[DFT-HSE06] tetragonal Ca2Pt3PdAl4 (#115), V_Pt^{0} (5-fold site), 30-atom cell: N(E) within ~0.4 eV of EF = 0.390 states/eV per atom
[DFT-r2SCAN] NaCl-type InAs, Si_As, 3.7% Si: N(E) within ~0.4 eV of EF = 0.501 states/eV per atom